Simulation summary

* ZrSi [Cmcm], interstitial C next to a vacancy of Zr: PBEsol + defect scattering theory (remark: not checked against measurements) Δρ$_0$,avg/c in the dilute limit 78.5 μΩ cm per at.%